Within DFT-LDA, defective monoclinic Hf$_{0.75}$Zr$_{0.25}$O$_{2}$ (P21/c) containing non-charge-compensated O vacancies, 4.69% of O sites (fully relaxed, single Hf$_{24}$Zr$_{8}$O$_{61}$ SQS) (remark: not checked against measurements) is found to have a mean static permittivity (at fixed strain) of 18.6, a mean optical permittivity of 5.91, a lowest principal static permittivity (at fixed strain) of 15.0, a middle principal static permittivity (at fixed strain) of 19.3 and a highest principal static permittivity (at fixed strain) of 21.3.
Within r²SCAN, monoclinic P21/c ZrO$_{2}$ co-doped with Y (12.5%) and W (6.25%) on the cation sublattice (fully relaxed, single Zr$_{26}$Y$_{4}$W$_{2}$O$_{64}$ SQS) is found to have a mean static permittivity (at fixed strain) of 21.3, a lowest principal static permittivity (at fixed strain) of 16.9, a middle principal static permittivity (at fixed strain) of 22.4 and a highest principal static permittivity (at fixed strain) of 24.4.
Pca2₁ ZrO$_{2}$ with 6.25% Ti on the cation sites ((111) film, biaxial strain ε = +1%, one quasi-random cation arrangement in a Zr$_{30}$Ti$_{2}$O$_{64}$ cell) was studied in GGA-PBEsol (remark: not checked against measurements), where its mean static permittivity (at fixed strain) equals 30.2, its static permittivity normal to the film (at fixed strain) equals 29.2, its mean optical permittivity equals 5.62, its static permittivity along the long axis a (at fixed strain) equals 24.7, its static permittivity along b (at fixed strain) equals 33.0 and its static permittivity along the polar axis c (at fixed strain) equals 32.7.
Within DFT-LDA, rutile-type TiO$_{2}$ ((110) film strained 25% of the way to the lattice of WO2, space group Imma, the ideal rutile cell's axes a ≤ b, single domain at 0 K and fixed strain) (remark: the same calculation in r2SCAN+rVV10 missed its lab check; undoped rutile TiO2 comes out much too soft) is found to have a mean static permittivity of 177, a static permittivity normal to the film of 116, a static permittivity along a of 140, a static permittivity along b of 140 and a static permittivity along c of 250.
Within r²SCAN, La-doped tetragonal (P42/nmc) HfO$_{2}$ with La on 6.25% of cation sites and compensating vacancies on 1.56% of O sites (film constrained in plane to the (111) net of the polar phase, biaxially strained by 0%, own lowest-energy orientation, alloy modeled by one Hf$_{30}$La$_{2}$O$_{63}$ SQS) (remark: the same calculation in r2SCAN+rVV10 missed its lab check; the tetragonal cell is distorted, and is tetragonal only on average) is found to have a mean static permittivity (at fixed strain) of 32.9, a static permittivity normal to the film (at fixed strain, with its fourfold axis at about 55° to the film's normal) of 33.9, a lowest principal static permittivity (at fixed strain) of 23.7, a middle principal static permittivity (at fixed strain) of 31.2 and a highest principal static permittivity (at fixed strain) of 43.7.
ZrO$_{2}$:Sb (Pca2₁, 6.25% cation-site substitution, 1.56% of O sites vacant for charge balance) (fully relaxed, single Zr$_{30}$Sb$_{2}$O$_{63}$ SQS) was studied in GGA-PBEsol, where its mean static permittivity (at fixed strain) equals 27.3, its static permittivity along the long axis a (at fixed strain) equals 24.1, its static permittivity along b (at fixed strain) equals 29.3 and its static permittivity along the polar axis c (at fixed strain) equals 28.5.
Within GGA-PBEsol, P21/c-phase ZrO$_{2}$ with 6.25% of cation sites Al, 6.25% of cation sites Ga and 3.12% of O sites vacant to compensate charge (fully relaxed, single Zr$_{28}$Al$_{2}$Ga$_{2}$O$_{62}$ SQS) is found to have a mean static permittivity (at fixed strain) of 19.6, a lowest principal static permittivity (at fixed strain) of 17.1, a middle principal static permittivity (at fixed strain) of 20.0 and a highest principal static permittivity (at fixed strain) of 21.7.
ZrO$_{2}$:Gd (Pca2₁, 6.25% cation-site substitution, 1.56% of O sites vacant for charge balance) ((001) film, biaxial strain ε = -3%, one quasi-random cation arrangement in a Zr$_{30}$Gd$_{2}$O$_{63}$ cell) was studied in GGA-PBEsol (remark: not checked against measurements), where its mean static permittivity (at fixed strain) equals 28.1, its static permittivity normal to the film (at fixed strain) equals 36.4, its mean optical permittivity equals 5.46, its static permittivity along the long axis a (at fixed strain) equals 20.9, its static permittivity along b (at fixed strain) equals 27.0 and its static permittivity along the polar axis c (at fixed strain) equals 36.4.
polar orthorhombic (space group No. 29) HfO$_{2}$ co-substituted with La (12.5% of cation sites) and Ce (6.25% of cation sites) plus compensating O-site vacancies (3.12% of O sites) (fully relaxed, single Hf$_{26}$La$_{4}$Ce$_{2}$O$_{62}$ SQS) was studied in r2SCAN+rVV10 (remark: the polar phase is strongly distorted), where its mean static permittivity (at fixed strain) equals 24.8, its static permittivity along the long axis a (at fixed strain) equals 22.2, its static permittivity along b (at fixed strain) equals 25.6 and its static permittivity along the polar axis c (at fixed strain) equals 26.6.
Within r²SCAN, P21/c-phase ZrO$_{2}$ with 6.25% of cation sites Gd, 6.25% of cation sites Ga and 3.12% of O sites vacant to compensate charge (fully relaxed, single Zr$_{28}$Gd$_{2}$Ga$_{2}$O$_{62}$ SQS) is found to have a mean static permittivity (at fixed strain) of 20.3, a lowest principal static permittivity (at fixed strain) of 17.4, a middle principal static permittivity (at fixed strain) of 21.0 and a highest principal static permittivity (at fixed strain) of 22.4.
Sc-doped tetragonal (P42/nmc) HfO$_{2}$ with Sc on 12.5% of cation sites and compensating vacancies on 3.12% of O sites (film constrained in plane to the (001) net of the polar phase, biaxially strained by -2%, own lowest-energy orientation, alloy modeled by one Hf$_{28}$Sc$_{4}$O$_{62}$ SQS) was studied in r2SCAN+rVV10 (remark: this method missed its lab check; the tetragonal cell is distorted, and is tetragonal only on average), where its mean static permittivity (at fixed strain) equals 32.6, its static permittivity normal to the film (at fixed strain, with its fourfold axis along the film's normal) equals 19.8, its lowest principal static permittivity (at fixed strain) equals 19.8, its middle principal static permittivity (at fixed strain) equals 35.3 and its highest principal static permittivity (at fixed strain) equals 42.6.
Sr$_{2}$TiO$_{4}$ (Ruddlesden-Popper) (film orientation: (001), biaxial strain: +1%, SG: I4/mmm, axes: ideal RP cell, a ≤ b, T: 0 K, single domain, constant strain) was studied in DFT-LDA (remark: the same calculation in r2SCAN+rVV10 missed its lab check), where its mean static permittivity equals 82.0, its static permittivity normal to the film equals 17.6, its static permittivity along a equals 114, its static permittivity along b equals 114 and its static permittivity along c equals 17.6.